## amorphous HfO2 surface with an OH density of 6.7 nm⁻², reaction [C8H17S]* + Hf(NMe2)4 → NMe2* + [C8H17S]Hf(NMe2)3 (Hf(NMe2)4 = tetrakis(dimethylamido)hafnium) at a full inhibitor layer of 1-octanethiol (bound by OctSH + OH* → C8H17S* + H2O; 4.2 per nm²), less one molecule per cell,, 1.19 nm² cell
HSE06-D3(BJ)//r²SCAN+rVV10 results
remark: not checked against measurements; from a constrained structure, not a true saddle; one patch of a glass that a learned potential made; the products lie above the transition state
transition-state energy relative to the separated reactants: 0.00 eV

## clean TiN(100), tricarbonyl(cycloheptatriene)molybdenum adsorbed on a full inhibitor layer of acetylacetone (enol) (bound by Hacac → C5H7O2* + ½ H2; 3.4 per nm²), less one molecule per cell,, 1.78 nm² cell, gas at 10 Pa
transition-state theory on optB88-vdW//r²SCAN+rVV10 results
remark: not checked against measurements; with estimated vibrations
log10 of the equilibrium site occupancy (fraction of sites) by the intact molecule at 250 °C, neglecting reactions: -9.3

## clean W(110) surface, reaction Hf(NMe2)4 → Hf(NMe2)3* + NMe2* (Hf(NMe2)4 = tetrakis(dimethylamido)hafnium) at a full inhibitor layer of octylphosphonic acid (bound by OctPO3H2 → PC8H18O3* + ½ H2; 5.4 per nm²), 1.48 nm² cell, gas at 10 Pa
transition-state theory on r²SCAN+rVV10 results
remark: not checked against measurements; a surface atom is drawn up, over an unknown barrier; from a constrained structure, not a true saddle; its electronic state is in doubt; the inhibitors move aside, over an unknown barrier; with estimated vibrations
log10 of the attempt frequency for reaction from the adsorbed state in s⁻¹ at 250 °C: 8.2
base-10 logarithm of the unimolecular rate constant from the adsorbed state in s⁻¹ at 250 °C: -139.9

## clean Ru(0001) surface, reaction RuO4 → RuO3* + O* at a full inhibitor layer of 1-hexyne (bound by BuCCH → C6H9* + ½ H2; 6.3 per nm²), less one molecule per cell,, 1.57 nm² cell, gas at 10 Pa
transition-state theory on r²SCAN+rVV10 results
remark: not checked against measurements; a structure isn't fully relaxed; from a constrained structure, not a true saddle; the adsorbed precursor is ionized, so this holds only at about one per cell; the inhibitors move aside, over an unknown barrier; the top may be a constrained point on the way into the layer; with estimated vibrations
log10 of the net rate per site in s⁻¹ at 150 °C, for this reaction in the absence of competing ones: 4.3
log10 of the net rate per site in s⁻¹ at 250 °C, for this reaction in the absence of competing ones: 4.2
log10 of the net rate per site in s⁻¹ at 350 °C, for this reaction in the absence of competing ones: 4.0

## α-cristobalite SiO2(101) slab terminated with chlorine at 4.9 atoms/nm², RuO4 adsorbed, 1.63 nm² cell
r²SCAN+rVV10 results
remark: not checked against measurements
E_ads of the molecule (negative = bound): -0.40 eV